First-principles data

monoclinic hafnium oxide (P2_1/c, No. 14), interstitial Ni atom, charge -1, spin 1/2, about C1 symmetry, nucleus: Hf with 7 O at 2.04 to 2.29 Å, 4.24 Å from the atom with the most spin; PBEsol on HSE06 geometries (remark: this charge is never the stable one); net unpaired spin inside the atomic Voronoi polyhedron 0.032 electrons
the reaction SiN* → N* + Si* on Al-terminated Al3Ti(110); RPBE//rev-vdW-DF2; intrinsic activation energy of the surface step, from the adsorbed reactant 0.48 eV
the reaction CH2N* → HCN* + H* on W(110); harmonic transition-state theory on optB88-vdW//rev-vdW-DF2 (remark: the same calculation in rev-vdW-DF2 missed its lab check on barriers); log₁₀ of the forward rate constant kf (s⁻¹) at 200 °C 9.3; log₁₀ of the forward rate constant kf (s⁻¹) at 300 °C 10.0; log₁₀ of the forward rate constant kf (s⁻¹) at 400 °C 10.5; log₁₀(k_−1/s⁻¹), reverse step, per site with θ = 1 for each reacting adsorbate, T = 300 °C 2.6
hydrogen-covered GaN(000-1), reaction Mg(C5H5)2(g) + H* → MgC5H5* + C5H6(g) (exchange with a surface group; the molecule's C atom bonds to the surface group's H atom, and the rest of the molecule stays on the surface) at a surface N atom, 0.75 ML H coverage, 1.05 nm² surface cell; RPBE//r2SCAN+rVV10 (remark: not checked against measurements); adsorption energy before reaction (negative if bound) 0.51 eV; E(separated products) − E(separated reactants) 0.32 eV; reaction energy from separated reactants to adsorbed products, before desorption 1.66 eV
Ge(100)-(2×1), with one H on each dimer atom, band of the symmetric C-H stretch of CH3 bonded to N (the lower in wavenumber of 2 such; 2 modes per cell) at the reacting site after the step Ge-H* + Hf(NEtMe)4 → Ge-Hf(NEtMe)3* + HNEtMe, 1.3 nm² cell; r2SCAN+rVV10 (remark: not checked against measurements; this method's intensities are noisy on Si and Ge, and weak ones by twofold or more; the product may have lower forms); IR intensity per cell with the field normal to the surface 3.5 km/mol
O vacancy near the amorphous HfO2/amorphous InGaZnO4 interface, 6.7 Å into the amorphous InGaZnO4 from interface 2, total charge 0, reaction: the O vacancy + H2 → 2 H on its cations; r2SCAN+rVV10 (remark: one path at one site in one model; may include a change elsewhere in the stack; the reactants have a lower arrangement; not checked against measurements); forward activation energy 0.76 eV
a-InGaZnO4 at a low density of 5.24 g/cm³, O atom (bonded to 1 In, 1 Ga and 1 Zn at 1.80 to 2.10 Å), sample 3, generated by quenching, no defect introduced; LAK on r2SCAN geometries (remark: such values missed their lab check; a learned potential made the glass); NQCC C_Q for ¹⁷O 5.12 MHz
Ni_5 on low-temperature (α) cristobalite SiO2(101), 4.9 F·nm⁻², lowest-energy structure found, unreacted with the surface; DFT (PBEsol) (remark: the same calculation in r2SCAN+rVV10 missed its lab check; a lower flat form between the capping groups may have been missed; the program warned about an electronic state; a cluster changed between flat and heaped in this method); per-atom energy with the bulk metal as zero 2.44 eV; Eb = (E_slab + n E_atom − E_cluster/slab)/n 3.02 eV
Y- and Ta-codoped o-Hf0.5Zr0.5O2 (Pca2₁), Y at 6.25% and Ta at 6.25% of the cation sublattice, fully relaxed, single Hf14Zr14Y2Ta2O64 SQS; r2SCAN meta-GGA (remark: not checked against measurements); calculated band gap Eg (counting any defect levels) 4.20 eV
single Cl atom inserted into amorphous Ti42Si8N50, avg. over cells, w/o ZPE; PBEsol on rescaled r2SCAN geometries (remark: not checked against measurements; the glass itself settled at a saddle, which makes this unsure; for H in metallic glasses such barriers are mostly above the measured ones; a learned potential made the glass); energy barrier to permeation per permeating atom measured from gas-phase Cl2 1.73 eV
an adlayer of atomic N on Si-terminated CoSi2(111), 1.12 nm² cell; optB88-vdW//rev-vdW-DF2 (remark: not checked against measurements; the surface itself rearranges; at best metastable in rev-vdW-DF2; may be far too high, as forms that rebuild the surface were set aside); E_f per adsorbate at 11.7 nm⁻² (average, referenced to N2(g)) -0.35 eV; E_f per adsorbate at 14.3 nm⁻² (average, referenced to N2(g)) -0.27 eV
gaseous IrFCl3⁺, cation of: trichlorofluoroiridium; ωB97M-V//ωB97X-D3(BJ); ground-state multiplicity 1
(Mg, Zr)-codoped w-GaN with Mg on 12.5% and Zr on 12.5% of cation sites, zero stress, single Ga36Mg6Zr6N48 SQS, lowest-energy unconstrained switching path found, 48 f.u. reversed; HSE06 on r2SCAN+rVV10 geometries (remark: not checked against measurements); transition-state energy for polarization switching, relative to the initial polar state 80.7 meV per formula unit
attack of two HF molecules in water that cleaves the Si–O bond of Si(OH)3-OSiH3 (a molecular model of SiO2), associative mechanism, 3 additional explicit waters, preformed etchant complex at 1 mol/L; PBE0-D3(BJ)/SMD//B3LYP-D4 (remark: this method missed its lab check; the change with temperature is unreliable); lg(k/s⁻¹) per bond from Eyring theory at 80 °C and c(preassociated etchant) = 1 mol/L 2.2
bare TiC(100), reaction SiMe3(NMe2) → SiMe3* + NMe2* (SiMe3(NMe2) = (dimethylamino)trimethylsilane), 1.21 nm² cell; r2SCAN+rVV10; dTS(Si–N) of the bond cleaved in the reaction 2.00 Å; lower bound on the imaginary frequency of the transition state 121 cm-1; zero-point energy difference between the transition state and the separated reactants 0.08 eV
cubic diamond (carbon), substitutional Ru, lowest-energy configuration for each charge state; HSE06 hybrid DFT; (+1/0) charge transition level above the VBM at -1.5% hydrostatic volume change 0.067 eV; (+1/0) charge transition level above the VBM at +1.5% hydrostatic volume change 0.081 eV; thermodynamic transition level +1/0 above the valence band edge for -2% biaxial strain on (001), in the most stable defect orientation 0.091 eV; (+1/0) charge transition level above the VBM at -1% strain under uniaxial stress along [110], most favorable defect orientation 0.065 eV; (+1/0) charge transition level above the VBM at +1% strain under uniaxial stress along [110], most favorable defect orientation 0.032 eV
polar Pca2₁ ZrO2 containing Sr on 3.12% of cation sites together with compensating O-site vacancies on 1.56% of O sites, ε = +3% (biaxial), (001) film, Zr31SrO63 SQS supercell, uniform P reversal, spacer and polar layers trading places; HSE06 on r2SCAN+rVV10 geometries (remark: not checked against measurements; the path passes a structure below both polar states; may be too low, as this method's own top may lie elsewhere); transition-state energy for polarization switching, relative to the initial polar state 2.1 meV per formula unit
H2PO4⁻ attack on Si(OH)3-OH in aqueous solution with Si–O bond cleavage, associative pathway, 3 additional explicit waters, etchant concentration 1 mol/L; LC-ωPBE-D3(BJ)/SMD//B3LYP-D4 (remark: this method missed its lab check); free energy of activation ΔG_act (25 °C, max. rise from reactants or any prior minimum) 55.3 kJ mol⁻¹; decadic logarithm of the Eyring–Polanyi rate per bond in s⁻¹ at 25 °C with etchant at 1 mol dm⁻³ 3.1
4H-SiC (P63mc), Co on C's site, on the 2a site with 4 Si neighbours at a mean 1.89 Å, with the pure elements as reservoirs; HSE06 hybrid DFT (remark: a hybrid suits this metal reservoir poorly; not checked against measurements); defect formation energy E^f for a mid-gap Fermi level 4.61 eV; equilibrium charge state for a mid-gap Fermi level 1 e; formation energy (charge +2, Fermi level at VBM) 2.29 eV; formation energy (charge +1, Fermi level at VBM) 3.04 eV; formation energy (charge 0, Fermi level at VBM) 5.32 eV; formation energy (charge -1, Fermi level at VBM) 7.81 eV
Al-doped (11-23)[1-100] symmetric tilt GB in hcp Ru, substitutional at a Ru site 1.2 Å from the GB plane, one solute per 0.83 nm²; r2SCAN meta-GGA (remark: this method missed its lab check); segregation energy relative to a substitutional site in bulk Ru (negative = favorable segregation) -0.58 eV
clean (110) surface of GaAs, surface As atom (bonded to 3 Ga, and to Si of the adsorbate; 0.4 Å below the adsorbate-free surface's top heavy atom) beside reacted SiCl4 (split into Cl3Si (on As) and Cl (on Ga)), 0.74 nm⁻² coverage; r2SCAN on r2SCAN+rVV10 geometries (remark: other products may be lower); Bader charge on As in the ground state -0.78 e; net Bader charge of the core-ionized arsenic atom, core-hole charge included -0.92 e
the gas-phase dissociation GaMe2(CF3) → GaMe(CF3) + CH3; r2SCAN-D4//ωB97X-D3(BJ) (remark: not checked against measurements); ΔE_diss(0 K) 3.01 eV
La-doped wurtzite GaN with La on 33.3% of cation sites, (0001) growth plane, +1% biaxial strain, disorder represented by a single quasi-random Ga32La16N48 supercell; r2SCAN+rVV10; effective coordination number (ECN) of Ga 3.9; mean bond length around Ga 1.987 Å; effective coordination number (ECN) of La 4.1; mean bond length around La 2.381 Å; effective coordination number (ECN) of N 3.2; mean bond length around N 2.025 Å
GaAs (F-43m) with Sn replacing 3.12% of the Ga atoms (6.9×10²⁰ cm⁻³), periodically doped with neutral impurities, r2SCAN cell parameters from before doping, excluding SOC; r2SCAN meta-GGA (remark: not checked against measurements; the sampled k-points may miss some valleys); penetration of the Fermi level into the conduction band of the impurity-free host with as many electrons in a uniform positive background 0.744 eV
bare Ir(111), reaction SiMe3(NMe2) → SiMe3* + NMe2* (SiMe3(NMe2) = (dimethylamino)trimethylsilane), 1.02 nm² cell; optB88-vdW//r2SCAN+rVV10 (remark: not checked against measurements; a structure isn't fully relaxed); ΔE_rxn (separated reactants → adsorbed products, surface annealed) -1.44 eV
zinc-blende GaP (F-43m), vacancy of Ga next to a vacancy of P, charge -1, spin 1/2, about Cs symmetry, nucleus: P with 4 Ga at 2.36 to 2.37 Å, 5.84 Å from the atom with the most spin, mean of 2 alike; DD-PBE0 on HSE06 geometries (remark: this charge is never the stable one); net unpaired spin inside the atomic Voronoi polyhedron 0.009 electrons
gas-phase reaction Mn(iPrCp)2 → Mn(iPrCp) + iPrCp; PBE0-D3(BJ) (remark: not checked against measurements; the functionals disagree widely; a ground state's spin is unsure); BDE_298 254.2 kJ mol⁻¹; ΔS(298 K, 1 bar) for the reaction 253 J/(mol K)
diamond cubic silicon (Fd-3m, No. 227), defect pair of an interstitial C atom and substitutional Sn, charge -1, spin 1/2, about Cs symmetry, nucleus: Si with 4 Si at 2.35 to 2.36 Å, 4.17 Å from the atom with the most spin; r2SCAN on HSE06 geometries (remark: probably depends on the cell's size; the isotropic part lacks core polarization); ²⁹Si isotropic hyperfine coupling constant -23.0 MHz; ²⁹Si anisotropic hyperfine parameter b (with A∥ = a + 2b) -0.26 MHz
beta-silicon nitride, defect pair of a P substitutional on Si and a C substitutional on Si, charge -3, C1 symmetry, local vibrational mode: the 5th highest of 5 found about its light atoms, in a phonon gap; r2SCAN meta-GGA (remark: the defect has a further local mode, which wasn't calculated; further local modes may be missing; may lie within the host's longitudinal optical band); squared amplitude of the normalised mass-weighted eigenvector on one N atom at a distance of 1.50 Å from the defect C 0.23; mode KE fraction on one Si (1.91 Å from defect C) 0.13; kinetic energy distribution (KED) fraction for the C atom in the defect 0.10; squared amplitude of the normalised mass-weighted eigenvector on one N atom at a distance of 1.54 Å from the defect C 0.09; kinetic energy fraction of the mode localized on a N atom near the defect 0.04; kinetic energy fraction of the mode localized on a Si atom near the defect 0.03
gas-phase reaction Zn(triaz)2 → Zn(triaz) + triaz, triaz: 1,3-diisopropyltriazenido; a collision-limit estimate on PBE0-D3(BJ) (remark: not checked against measurements); log10 of the upper limit to the high-pressure-limit rate constant (s⁻¹) at 200 °C -16.3; log10 of the upper limit to the high-pressure-limit rate constant (s⁻¹) at 300 °C -9.6; log10 of the upper limit to the high-pressure-limit rate constant (s⁻¹) at 400 °C -5.0
gas-phase reaction HF + Si(NH2)4 → NH3 + SiF(NH2)3, second reactant: a molecular model of an amino group; surface modeled: silicon nitride; transition-state theory with Eckart tunneling on CCSD(T)//ωB97X-D3(BJ) (remark: not checked against measurements; part of the path wasn't followed, so the barrier may be higher; overstated, as the saddle lies below the reactants); common logarithm of the high-pressure limiting rate coefficient in cm³ molecule⁻¹ s⁻¹ at 100 °C -15.5; common logarithm of the high-pressure limiting rate coefficient in cm³ molecule⁻¹ s⁻¹ at 200 °C -15.0; common logarithm of the high-pressure limiting rate coefficient in cm³ molecule⁻¹ s⁻¹ at 300 °C -14.7; common logarithm of the high-pressure limiting rate coefficient in cm³ molecule⁻¹ s⁻¹ at 400 °C -14.4
HfZrO4 (Pc), Mn migration by the interstitial mechanism, an ordered alloy, path: the lowest for long-range travel along one line, charge 0; r2SCAN meta-GGA (remark: a change of spin could lower the barrier; a rival form or path lies close; not checked against measurements); pressure derivative of the migration barrier, dE_m/dP 4.7 Å^3